Simulation summary

- amorphous InGaZnO4 generated with a cooling rate of 270 K/ps, nearest metal to an H on metal at an O vacancy holding one H (charge -1; with two electrons trapped on metals): LAK on r2SCAN geometries (remark: such values missed their lab check; a learned potential made the glass; most sites may ionize in a larger cell; some sites aren't minima in HSE06; some sites include a lasting rearrangement of the glass; most sites are probably less stable than at charge +1) mean absolute ⁷¹Ga quadrupolar coupling constant C_Q over 13 sites where that atom is Ga 21.9 MHz, minimum absolute ⁷¹Ga quadrupolar coupling constant C_Q among 13 sites where that atom is Ga 7.8 MHz, magnitude of the strongest ⁷¹Ga NMR quadrupolar coupling C_Q among 13 such Ga sites 38.9 MHz, std. dev. (1σ) of abs(C_Q) for ⁷¹Ga over 13 sites where the atom is Ga 7.8 MHz, size of the quadrupole coupling C_Q of ⁷¹Ga (mean over the 9 sites where it's bonded to 3 O and 1 H) 23.7 MHz, size of the quadrupole coupling C_Q of ⁷¹Ga (mean over the 3 sites where it's bonded to 4 O and 1 H) 18.1 MHz